According to ωB97M-V//r²SCAN+rVV10, the reaction O-H* + AlMe2(OiPr) → O-AlMe2* + iPrOH (AlMe2(OiPr) = isopropoxodimethylaluminium) at a full inhibitor layer of acetic acid (bound by AcOH + OH* → C2H3O2* + H2O; 3.4 per nm²), less one molecule per cell, on a-SiO2 slab with 4.1 surface OH per nm² (supercell area of 1.45 nm²) (remark: not checked against measurements; one patch of a glass that a learned potential made; the slab has a lower form) has an apparent activation energy relative to the separated reactants of -0.96 eV, an Ea from the adsorbed state of 0.47 eV, a reaction energy to the adsorbed products, relative to the separated reactants of -1.94 eV and a reaction energy to the fully separated products, referenced to the separated reactants of -0.85 eV.